Formula & Space group & Theory & Vibrational free energy (50 K) [meV/atom] & Vibrational free energy (100 K) [meV/atom] & Vibrational free energy (200 K) [meV/atom] & Vibrational free energy (298 K) [meV/atom] & Vibrational free energy (600 K) [meV/atom] & Vibrational free energy (1000 K) [meV/atom] \\
\hline
Fe(SeO$_{3}$)F & P2$_{1}$/c, no. 14 & r²SCAN+U & 66 & 64 & 54 & 37 & -53 & -227 \\